nickel oxide in R-3m | PBEsol+SOC (remark: doubtful) | mean electron effective mass 0.90 m_e
In2Al3N5 in C2/m, -1% biaxial strain in the (001) plane | TM | mean electron effective mass 0.23 m_e
PbHfSiO5 in C2/c | DFT (PBEsol) (remark: doubtful) | mean electron effective mass 1.38 m_e
InAl2Sb3 in Imm2 | DFT-LDA | mean electron effective mass 0.04 m_e